Computed values

compound  symmetry  theory  remark  magnetic moment per atom [μB/atom]
trigonal lanthanum nickel tin sulfide La₂NiSnS₆  P3̄m1  r2SCAN+rVV10  -  0.0
triclinic bismuth iridium telluride Bi₂IrTe₅  P1̄  r2SCAN+rVV10  -  0.0
MgZn2CoTe4  I-42m  r²SCAN  -  0.0
tetragonal mercury bismuth phosphide Hg₃Bi₂P₄  P4/mmm  r2SCAN+rVV10  -  0.0
cubic intermetallic Nb₁₂Mn₃Fe  Fm3̄  r²SCAN  -  0.5
monoclinic GdSbO₃  P2₁/m  r²SCAN  -  0.0
orthorhombic yttrium manganese indium oxide YMnInO₅  Pnma  r2SCAN+U  -  0.4
monoclinic Mg₃V₇Si₅O₂₀  C2/m  r2SCAN+U  -  0.0
orthorhombic tin iridium oxide SnIr₂O₆  Pmma  r2SCAN+rVV10  the magnetic order is undecided  0.0
tetragonal intermetallic Co₅Cu₃Be₆  P4/mmm  PBEsol  the magnetic order is undecided  0.1
tetragonal strontium scandium oxide SrScO  P4/nmm  r²SCAN  the magnetic order is undecided  0.0
orthorhombic CsTaSeS₂  Cmc2₁  r2SCAN+rVV10  -  0.0
monoclinic aluminum ruthenium vanadium oxide AlRuVO₅  P2₁/c  r2SCAN+U  -  0.2
rhombohedral Sc₇HfO₄N₄  R3̄m  r²SCAN  -  0.0
monoclinic ordered Ga₀.₂Al₀.₈N  P2₁  r²SCAN  -  0.0
monoclinic strontium copper zinc fluoride SrCuZnF₇  P2₁  r²SCAN  -  0.0
orthorhombic iron indium oxide FeInO₃  Pnma  r²SCAN  -  0.0
AgScF6  Fm-3m  r²SCAN  -  0.0
rhombohedral copper ruthenium oxide Cu₂RuO₃  R3̄m  r²SCAN  -  0.3
cubic intermetallic Mn₅Al₈  I4̄3m  r²SCAN  -  0.0
monoclinic RhC₂O₅  P2₁/c  r2SCAN+rVV10  -  0.0
hexagonal magnesium silver antimonide Mg₃AgSb₃  P6̄m2  r2SCAN+rVV10  -  0.0
monoclinic francium iron chloride FrFe₂Cl₇  Cm  r2SCAN+U  -  0.0
tetragonal tantalum molybdenum carbide Ta₅MoC₄  P4mm  r²SCAN  -  0.0